With DFT (r2SCAN), we obtain for B2 OsTi in Pm-3m a crystal density of 13.52 g/cm3, an energy above the convex hull of competing phases of -275 meV atom⁻¹, a cohesive energy of 7.21 eV/atom and a N(E_F) of 0.16 per eV per atom. Calculations on the rubidium cadmium indium chloride Rb₃CdInCl₆ in R-3c with r²SCAN+rVV10 yield a crystal density of 3.46 g/cm3, an energy above the convex hull of competing phases of 20 meV atom⁻¹ and a cohesive energy of 3.15 eV/atom. Calculations on LaFe3(BO3)4 in R32 with r²SCAN+U yield a crystal density of 4.36 g/cm3 and an energy above the convex hull of competing phases of 15 meV atom⁻¹. Calculations on Na₂Nb₃O₁₁Sb in C2/m (spin polarization neglected) with DFT (r2SCAN) yield a crystal density of 5.20 g/cm3 and a cohesive energy of 5.74 eV/atom. Calculations on Rb9Cr2P4H5 in C2/m with r²SCAN+rVV10 yield a crystal density of 2.62 g/cm3, an energy above the convex hull of competing phases of 115 meV atom⁻¹, a cohesive energy of 2.32 eV/atom and a N(E_F) of 0.21 per eV per atom. With DFT (r2SCAN), we obtain for Ti2Cd in I4/mmm a crystal density of 6.34 g/cm3, an energy above the convex hull of competing phases of -26 meV atom⁻¹, a cohesive energy of 3.56 eV/atom and a N(E_F) of 0.56 per eV per atom. Calculations on lithium pertechnetate in Cmcm with DFT (r2SCAN) yield a crystal density of 3.58 g/cm3 and a cohesive energy of 4.99 eV/atom. With DFT (PBE), we obtain for C15 Al₂Sr (spin polarization neglected) a crystal density of 3.31 g/cm3, a cohesive energy of 3.08 eV/atom and a N(E_F) of 0.49 per eV per atom. Experimentally, Al2Sr (orthorhombic, Imma) has a density of 3.12 g/cm³. Calculations on the lithium samarium selenide LiSmSe₂ in I4₁/amd with DFT (PBE) yield a crystal density of 5.30 g/cm3 and an energy above the convex hull of competing phases of 14 meV atom⁻¹. With r²SCAN+rVV10, we obtain for I₂SV₂ in I4/mmm a crystal density of 4.76 g/cm3, an energy above the convex hull of competing phases of 307 meV atom⁻¹ and a cohesive energy of 3.91 eV/atom. Calculations on intermetallic Fe₉Co₇ in Pm-3m with DFT (r2SCAN) yield a crystal density of 8.30 g/cm3, an energy above the convex hull of competing phases of -5 meV atom⁻¹, a cohesive energy of 4.90 eV/atom and a N(E_F) of 0.21 per eV per atom. Calculations on the barium rhodium germanide BaRhGe₃ in I4mm with DFT (r2SCAN) yield a crystal density of 7.17 g/cm3, an energy above the convex hull of competing phases of 10 meV atom⁻¹, a cohesive energy of 4.41 eV/atom and a N(E_F) of 0.35 per eV per atom.